DFT results

crystal & symmetry & functional & remark & calculated energy gap [eV] & measured \\
\hline
Cs$_{2}$RbCa$_{2}$VMo$_{2}$O$_{12}$ & C2/c, #15 & DFT (r2SCAN) & - & 3.76 & - \\
aluminum arsenate & Cmmm, #65 & DD-RSH-CAM with spin-orbit coupling & - & 5.24 & - \\
CaDyTiNbO$_{4}$N$_{2}$ & Pc, #7 & hybrid DFT (HSE06) & 4f levels left out & 2.62 & - \\
(SF3)(BF4) & R3 & hybrid DFT (HSE06) & - & 7.76 & - \\
La$_{4}$Bi$_{2}$Mn$_{2}$O$_{4}$Te & I4/mmm, #139 & hybrid DFT (HSE06) & - & 1.03 & - \\
cesium indium telluride CsInTe$_{2}$ & I4/mcm, #140 & DD-r²SCANH with spin-orbit coupling & - & 2.04 & band gap = 2.16 eV \\
Tl$_{3}$Ti(AsO$_{4}$)$_{3}$ & P2$_{1}$3, #198 & hybrid DFT (HSE06) & - & 3.41 & - \\
magnesium cadmium antimonide Mg$_{3}$CdSb$_{4}$ & P2$_{1}$, #4 & r²SCAN+rVV10 & - & 0.89 & - \\
PZT 25/75 & I4mm, #107 & hybrid DFT (HSE06) & - & 3.45 & - \\
ZnBeSi$_{2}$N$_{4}$ & Pc, #7 & hybrid DFT (HSE06) & - & 6.03 & - \\
bismuth indium tungsten oxide BiInWO$_{6}$ & Pna2$_{1}$, #33 & DFT (r2SCAN) & - & 2.84 & - \\
SrIn$_{2}$AsP & Pnma, #62 & hybrid DFT (HSE06) & - & 0.64 & - \\
KTaW$_{2}$Si$_{6}$N$_{12}$ & P$\bar{6}$2m, #189 & hybrid DFT (HSE06) & - & 2.24 & - \\
GdRuBe2B2 & Pbam & hybrid DFT (HSE06) & - & 0.00 & - \\
Pt3Pb2Sb & Cmcm & DFT (r2SCAN) & - & 0.00 & - \\
HfTa3SiB3O16 & P-4m2 & hybrid DFT (HSE06) & - & 5.21 & - \\